Formula & Symmetry & System & Method & Nearest Cl–Cu separation [Å] & Separation of the chlorine atom from the closest ideal Cl-neighboring copper lattice site [Å] & Cl hop length [Å] \\
\hline
Cu & Fm$\bar{3}$m & chlorine hopping between interstitial positions, rate-limiting transition state for 3D diffusion, Cl adjacent to 4 Cu & r²SCAN & 2.08 & 1.49 & 1.34 \\